Simulation summary

DFT (PBEsol) run on N2ScY (P-3m1, trigonal), point defect V_Y^{0} (site 1 of 2), 48-site supercell, all Δμ = 0 relative to the elemental phases (remark: doubtful) finished: defect formation energy = 8.99 eV